First-principles data

We ran BEEF-vdW (VASP) on O$_{2}$ on (0001)-oriented osmium with an oxygen adlayer of 3/4 monolayer and found that its O$_{2}$ dissociation activation energy E$_{a}$ is 0.78 eV, its dissociative adsorption energy of O$_{2}$ is -2.07 eV and its φ of the starting surface before O$_{2}$ is added is 6.37 eV.
We ran PET-MAD (a learned potential) on O$_{2}$ on Re(0001) precovered with 1/2 ML O under -4.5% strain and found that its O$_{2}$ dissociation activation energy E$_{a}$ is 0.00 eV and its dissociative adsorption energy of O$_{2}$ is -7.59 eV.
We ran BEEF-vdW (Quantum ESPRESSO) on O$_{2}$ on clean Pt(111) and found that its O$_{2}$ dissociation activation energy E$_{a}$ is 0.00 eV, its dissociative adsorption energy of O$_{2}$ is -1.87 eV and its φ of the starting surface before O$_{2}$ is added is 5.91 eV.
When O$_{2}$ on (110)-oriented tungsten with an oxygen adlayer of 1/4 monolayer is calculated with PET-MAD (a learned potential), the O$_{2}$ dissociation activation energy E$_{a}$ is 0.00 eV and the dissociative adsorption energy of O$_{2}$ is -9.36 eV.
When O$_{2}$ on a Ru(0001)-supported Pd monolayer with no preadsorbed species is calculated with PET-MAD (a learned potential), the O$_{2}$ dissociation activation energy E$_{a}$ is 0.00 eV and the dissociative adsorption energy of O$_{2}$ is -3.29 eV.
When O2 on Zn(0001), with oxygen at 1/2 ML is calculated with PET-MAD (a learned potential), the O$_{2}$ dissociation activation energy E$_{a}$ is 0.00 eV and the dissociative adsorption energy of O$_{2}$ is -9.61 eV.
We ran the mean of r2SCAN and BEEF-vdW on O$_{2}$ on (110)-oriented tantalum with an oxygen adlayer of 1/2 monolayer and found that its O$_{2}$ dissociation activation energy E$_{a}$ is 0.00 eV, its dissociative adsorption energy of O$_{2}$ is -8.49 eV and its φ of the starting surface before O$_{2}$ is added is 4.95 eV.
We ran r2SCAN (VASP) on O$_{2}$/Co(0001) (clean surface, strain ε = +6%) and found that its O$_{2}$ dissociation activation energy E$_{a}$ is 0.00 eV, its dissociative adsorption energy of O$_{2}$ is -5.92 eV and its φ of the starting surface before O$_{2}$ is added is 4.55 eV.
When O$_{2}$ with 3/4 ML coadsorbed oxygen on a Re(0001)-supported Ru monolayer at +3% strain is calculated with PET-MAD (a learned potential), the O$_{2}$ dissociation activation energy E$_{a}$ is 0.00 eV and the dissociative adsorption energy of O$_{2}$ is -5.01 eV.
When O2 on Rh(111), with oxygen at 1/4 ML is calculated with PET-MAD (a learned potential), the O$_{2}$ dissociation activation energy E$_{a}$ is 0.00 eV and the dissociative adsorption energy of O$_{2}$ is -4.46 eV.
When O$_{2}$ on O(1/2 ML)/Rh(1 ML)/Ir(111) is calculated with HSE06 (VASP), the O$_{2}$ dissociation activation energy E$_{a}$ is 0.46 eV, the dissociative adsorption energy of O$_{2}$ is -2.09 eV and the φ of the starting surface before O$_{2}$ is added is 6.62 eV.